A vacant S site in cubic zirconium oxysulfide was studied in DD-RSH-CAM (remark: further charges may be stable), where its (2+/+) charge transition level above the VBM equals 2.36 eV, its (2+/+) charge transition level below the CBM equals 1.48 eV, its (+/0) charge transition level above the VBM equals 2.77 eV and its (+/0) charge transition level below the CBM equals 1.07 eV.
Within r2SCAN with HSE06 band edges, C incorporated on the Ga sublattice in tetragonal OsGa₃ in P4₂/mnm (site 4c at 0 0.5 0, in the growth that favours it most) is found to have an E_form (EF at midgap) of 2.64 eV.
Within r2SCAN+rVV10, tetragonal AgCd₂AlTe₄(001) in I4̄2m (half a plane of Cd termination above 2 Te, from the bulk band edges) is found to have an electron affinity of 3.89 eV.
Within r2SCAN with HSE06 band edges, Er on Hf's site in orthorhombic-I HfO2 in Pbca (remark: 4f levels left out) is found to have a (0/-) charge transition level above the VBM of 0.86 eV and a (0/-) charge transition level below the CBM of 5.11 eV.